Computed values

With r²SCAN, we obtain for Ba2SbBr (space group P4/mmm, tetragonal) a density ρ of 4.713 g/cm³, an average nearest-neighbour interatomic distance of 3.411 Å, a cell length a of 4.959 Å, a lattice parameter c of 6.823 Å and an average nearest-neighbor distance at the 6-coordinate Ba site of 3.475 Å.